Q: What does GGA-PBEsol give for VSn2 [P6422]?
A: The net spin moment is 0.14 μB/atom.

Task: estimate the HSE result for triclinic AlCu2InSSe3 [P1, #1].
Answer: enthalpy of formation -0.73 eV atom⁻¹

Q: What does r²SCAN give for Ta4Mo3W [P4/mmm]?
A: The mass per unit volume is 14.84 g/cm³, the mean nearest-neighbour (NN) spacing is 2.788 angstrom, the unit cell dimension a is 3.221 angstrom, the unit-cell parameter c is 12.89 angstrom and the ⟨d_NN⟩ (Mo site, 8-fold coordination) is 2.788 angstrom.

Task: estimate the r²SCAN result for triclinic Br6GaK [P1, #1].
Answer: atomic volume 37.6 A^3/atom

Q: What does LDA give for rhombohedral CdHgSe5Zn3 [R3m, #160]?
A: The enthalpy of formation is -0.47 eV atom⁻¹.

Q: What does GGA-PBEsol give for TiBi [Pm-3m]?
A: The density of electronic states g(E) within roughly 0.2 eV on either side of the Fermi level is 1.372 states/eV per atom and the average band velocity magnitude at E_F is 3.236 10⁵ m/s.

Task: estimate the GGA-PBEsol result for rhombohedral O12PbSnSr8 [R-3, #148] (uniaxial [11-20] strain of +1%).
Answer: lowest photon energy hν with α ≥ 10 μm⁻¹ 3.229 eV, spectral reflectance at 589 nm 13.93 %, n at 589 nm 2.191, Im(ñ) at 589 nm 0.000, n at 193 nm 2.277 and Im(ñ) at 193 nm 0.809

Task: estimate the revTPSS result for SnPt2STe4Se [Cm].
Answer: density of electronic states g(E) within roughly 0.2 eV on either side of the Fermi level 0.195 states/eV per atom